Computed values

(010)-oriented Rb₂ZrCl₄Br₂ surface (No. 12), film thickness 7.2 Å by r²SCAN -> ionisation energy 7.32 eV
(010)-oriented HgZn₄SeTe₄ surface (No. 8), film thickness 6.4 Å by HISS -> calculated bandgap 2.68 eV
(112̄0)-oriented SrAuAs surface (No. 187), film thickness 8.9 Å by HSE -> calculated bandgap 0.69 eV
CuZrBr6 (C2) by DFT-LDA -> calculated max. energy gap near E_F 2.039 eV, calculated E_LUMO − E_HOMO 0.080 eV
AlGaSi₂O₆ (No. 157) by RPA@r2SCAN -> mixing energy relative to GaSiO₃ and AlSiO₃ in the P3̄1m structure -15.93 meV atom⁻¹
ordered Si₀.₅Ge₀.₅ (No. 186), neutral Ge vacancy (site 1 of 3), supercell size: 36 atoms by revM06 (remark: doubtful: the moment doesn't fit the electron count, so bands are partly filled on this k-mesh) -> calculated E_LUMO − E_HOMO 0.000 eV, net μ_spin per cell 2.5 μB, highest spin moment of any atom 0.193 μB
Sr₃PdSn₃Bi₂ (No. 189) by r2SCAN+SOC -> density of states N(E) averaged over approximately E_F ± 0.2 eV 0.448 states/eV per atom
Os₂AlInO₈ (No. 2) by SCAN (remark: doubtful: it includes the strain energy of another functional's geometry) -> ΔE_f -1.66 eV/atom
CaNb2IrPt (Fmm2) by BEEF-vdW -> V/N 21.5 A^3/atom
Nb₅Au (No. 2) by r²SCAN -> cell parameter a 3.465 angstrom, cell length b 5.397 angstrom, lattice constant c 6.389 angstrom, calculated density 10.21 g cm⁻³, mean nearest-neighbour (NN) spacing 2.837 angstrom, average bond length from Au to its 14 closest atoms 3.058 angstrom
Cd3HgSe4 (Pmn21), (110) surface, 11.3 Å film by PET-MAD-S 1.6 (machine-learned potential) -> specific surface energy 0.28 J/m2
LiSr3TaO6 (R-3c), neutral Ta vacancy, 44-atom cell by revM11 (remark: doubtful) -> calculated max. energy gap near E_F 5.647 eV
Ta₅WRu₆ (No. 71) by GGA-PBEsol -> ΔE_f -0.31 eV/atom
CoSb₂O₃Br₂, Cl on the O site (site 2 of 2) in a sheet, site fraction 1/12 by HSE (remark: not the ground state; doubtful) -> ionisation energy 4.09 eV
(001)-oriented tetragonal YNbO₄ surface (No. 88), film thickness 13.6 Å by MACE-MPA-0 (machine-learned potential) -> specific surface energy 0.73 J/m2
MnNiN2 (I-42d), Fe substituting for Ni, 1 in 8 by MACE-MPA-0 (machine-learned potential) -> substitutional energy -0.41 eV